Calculated properties

With r2SCAN+rVV10, we obtain for a (2 0 -1) slab of SrCu2Sn2 in C2/m an electron work function of 2.97 eV.
With PBEsol, we obtain for a (2 1 1) slab of LuPt2Si in Pnma an electron work function of 4.40 eV.
With r2SCAN, we obtain for the (10-11) surface of IrB3 in P63/mmc an electron work function of 5.07 eV.
Calculations on the (100) surface of MnCoAl2 in I4/mmm with r2SCAN yield an electron work function of 4.78 eV.
Calculations on a (3 0 1) slab of Nb4Ni4Si7 in I4/mmm (no spin) with r2SCAN yield an electron work function of 4.65 eV.
Calculations on a (10-10) slab of CrNi3Sb4 in P-3m1 with r2SCAN yield an electron work function of 4.70 eV.
With r2SCAN, we obtain for the (10-11) surface of Sr2Rh3Zn in R-3m an electron work function of 2.38 eV.
With r2SCAN, we obtain for a (10-14) slab of SrZrP2 in R-3m an electron work function of 3.80 eV.
Calculations on a (3 3 1) slab of TiRh2Cu in Fm-3m with r2SCAN+rVV10 yield an electron work function of 4.47 eV.
Calculations on a (1 1 0) slab of Heusler Ni2HfAl in Fm-3m (no spin) with PBEsol yield an electron work function of 4.12 eV.
With r2SCAN, we obtain for the (332) surface of Ta4CoBe in P4/mcc (no spin) an electron work function of 4.41 eV.
With r2SCAN, we obtain for a (2 2 1) slab of Gd3AlO in Pm-3m an electron work function of 3.14 eV.
Calculations on a (1 0 0) slab of rock-salt yttrium monosulfide in Fm-3m with r2SCAN+rVV10 yield an electron work function of 2.32 eV.
Calculations on a (21-30) slab of LiB (lithium monoboride) in P63/mmc with r2SCAN yield an electron work function of 2.83 eV.
With r2SCAN+rVV10, we obtain for the (103) surface of In5Bi3 in I4/mcm an electron work function of 4.19 eV.
With r2SCAN, we obtain for the (10-10) surface of Zr8O2N in P-3m1 an electron work function of 3.16 eV.
With r2SCAN, we obtain for the (10-14) surface of Sc8ZrTi9B36 in R-3m an electron work function of 4.05 eV.
Calculations on the (100) surface of C15 Laves phase BaPd2 in Fd-3m with r2SCAN yield an electron work function of 2.74 eV.
Calculations on a (2 0 -1) slab of Zr2CoAs in P21/m with r2SCAN yield an electron work function of 3.67 eV.
Calculations on a (11-20) slab of Hf2O in P-31m with r2SCAN+rVV10 yield an electron work function of 3.81 eV.
With r2SCAN+rVV10, we obtain for a (1 3 1) slab of CrB-type tantalum monoboride an electron work function of 3.81 eV. In the lab, TaB (Cmcm) shows a work function of 2.9 eV.
With r2SCAN, we obtain for a (0 0 1) slab of CoIr2Te6 in C2/m (no spin) an electron work function of 5.08 eV.
With r2SCAN, we obtain for a (2 0 -1) slab of Th5Rh2 in C2/c an electron work function of 3.29 eV.
Calculations on a (0 1 0) slab of La5Ge4 in Pnma with r2SCAN+rVV10 yield an electron work function of 4.03 eV.
Calculations on a (5 0 2) slab of SrPdSi in P213 with r2SCAN yield an electron work function of 3.35 eV.
With r2SCAN+rVV10, we obtain for a (1 1 1) slab of BaIrAs2 in Cmcm an electron work function of 3.75 eV.
Calculations on a (2 0 1) slab of L10 CoPd with r2SCAN yield an electron work function of 4.53 eV.
Calculations on a (0 0 1) slab of PdAu in I41/amd with r2SCAN yield an electron work function of 5.30 eV.
Calculations on the (111) surface of ErAgSn2 in P4/mmm with r2SCAN+rVV10 yield an electron work function of 4.13 eV.
With r2SCAN+rVV10, we obtain for the (2-1-11) surface of Sc6O in P-31m an electron work function of 3.34 eV.
Calculations on a (2 0 -1) slab of CaAu6 in C2/c with r2SCAN yield an electron work function of 4.22 eV.
Calculations on a (10-17) slab of ErZr2Fe9 in R-3m with r2SCAN yield an electron work function of 3.91 eV.